{"formula": "ordered PbS₀.₇₅Te₀.₂₅", "sg": "Cm", "xc": "revPBE", "energy of formation [eV per atom]": -0.41}
{"formula": "K5RbS6", "sg": "Amm2", "xc": "PBE", "energy of formation [eV per atom]": -0.95}
{"formula": "ordered Cd₀.₇₅Hg₀.₂₅Te", "sg": "P3m1", "case": "biaxially strained by +0.5% in the (0001) plane", "xc": "PBEsol", "strain normal to the (0001) plane [%]": -0.385}
{"formula": "MoOs₂Al intermetallic", "sg": "Fm3̄m", "xc": "r2SCAN+rVV10", "bulk modulus [GPa]": 303}